Computed values

* AlN (wurtzite), Ga content 33.3% of cation sites, unstressed, disorder represented by a single Al32Ga16N48 quasirandom cell: HSE06 (remark: the same calculation in r2SCAN+rVV10 missed its lab check) εxx^∞ (x ⊥ c) 4.43, ε∞ parallel to c 4.59
* wurtzite GaN with Zn on 16.7% of the cation sites and Zr on 16.7% of the cation sites, (0001) film at +2% biaxial strain, one quasi-random Ga32Zn8Zr8N48 cell: LDA (remark: the same calculation in r2SCAN+rVV10 missed its lab check) εxx^∞ (x ⊥ c) 6.68, ε∞ parallel to c 6.80
* P-doped wurtzite AlN (2.08% anion substitution), Al48PN47 supercell, cell shape and volume relaxed to zero stress: r2SCAN (remark: the same calculation in r2SCAN+rVV10 missed its lab check) εxx^∞ (x ⊥ c) 4.28, ε∞ parallel to c 4.48
* GaN (wurtzite), La content 16.7% of cation sites, (0001) epitaxial film, +2% biaxial strain, alloy modeled by one Ga40La8N48 SQS: r2SCAN (remark: the same calculation in r2SCAN+rVV10 missed its lab check) εxx^∞ (x ⊥ c) 6.34, ε∞ parallel to c 6.28
* Hf-doped wurtzite GaN with Hf on 12.5% of cation sites and charge-compensating vacancies on 4.17% of cation sites, unstressed, disorder represented by a single Ga40Hf6N48 quasirandom cell: r²SCAN+rVV10 (remark: this method missed its lab check) εxx^∞ (x ⊥ c) 5.59, ε∞ parallel to c 5.75
* wurtzite GaN with Ca on 8.33% of the cation sites and Si on 8.33% of the cation sites, stress-free, one quasi-random Ga40Ca4Si4N48 cell: r²SCAN+rVV10 (remark: this method missed its lab check) εxx^∞ (x ⊥ c) 5.38, ε∞ parallel to c 5.53
* Al0.83Sc0.17N (wurtzite), Ga content 50% of cation sites, unstressed, disorder represented by a single Ga24Al16Sc8N48 quasirandom cell: LDA (remark: the same calculation in r2SCAN+rVV10 missed its lab check) εxx^∞ (x ⊥ c) 5.50, ε∞ parallel to c 5.68
* wurtzite AlN with Mg on 8.33% of the cation sites and Hf on 8.33% of the cation sites, (0001) film at -1% biaxial strain, one quasi-random Al40Mg4Hf4N48 cell: LDA (remark: the same calculation in r2SCAN+rVV10 missed its lab check) εxx^∞ (x ⊥ c) 4.79, ε∞ parallel to c 5.09
* (Ca, Sn)-codoped w-GaN with Ca on 12.5% and Sn on 12.5% of cation sites, unstressed, disorder represented by a single Ga36Ca6Sn6N48 quasirandom cell: PBEsol (remark: the same calculation in r2SCAN+rVV10 missed its lab check; the gap is narrow, which makes responses unsure) εxx^∞ (x ⊥ c) 6.57, ε∞ parallel to c 6.82
* wurtzite GaN with Y on 16.7% of the cation sites, (0001) film at 0% biaxial strain, one quasi-random Ga40Y8N48 cell: LDA (remark: the same calculation in r2SCAN+rVV10 missed its lab check) εxx^∞ (x ⊥ c) 6.12, ε∞ parallel to c 6.23
* Al0.67Sc0.33N (wurtzite), La content 4.17% of cation sites, unstressed, disorder represented by a single Al30Sc16La2N48 quasirandom cell: HSE06 (remark: the same calculation in r2SCAN+rVV10 missed its lab check) εxx^∞ (x ⊥ c) 4.94, ε∞ parallel to c 5.10
* (Zn, Sn)-codoped w-GaN with Zn on 4.17% and Sn on 4.17% of cation sites, unstressed, disorder represented by a single Ga44Zn2Sn2N48 quasirandom cell: r²SCAN+rVV10 (remark: this method missed its lab check) εxx^∞ (x ⊥ c) 5.53, ε∞ parallel to c 5.70
* wurtzite GaN with Sc on 50% of the cation sites, (0001) film at +1% biaxial strain, one quasi-random Ga24Sc24N48 cell: PBEsol (remark: the same calculation in r2SCAN+rVV10 missed its lab check) εxx^∞ (x ⊥ c) 6.46, ε∞ parallel to c 6.81
* wurtzite Al0.75Sc0.25N with Ca on 4.17% of the cation sites and Hf on 4.17% of the cation sites, stress-free, one quasi-random Al32Sc12Hf2Ca2N48 cell: LDA (remark: the same calculation in r2SCAN+rVV10 missed its lab check) εxx^∞ (x ⊥ c) 5.36, ε∞ parallel to c 5.64
* (Mg, Ta)-codoped w-GaN with Mg on 16.7% and Ta on 8.33% of cation sites, unstressed, disorder represented by a single Ga36Mg8Ta4N48 quasirandom cell: PBEsol (remark: the same calculation in r2SCAN+rVV10 missed its lab check) εxx^∞ (x ⊥ c) 5.99, ε∞ parallel to c 6.19
* AlN (wurtzite), B content 16.7% of cation sites, unstressed, disorder represented by a single Al40B8N48 quasirandom cell: PBEsol (remark: the same calculation in r2SCAN+rVV10 missed its lab check) εxx^∞ (x ⊥ c) 4.69, ε∞ parallel to c 4.90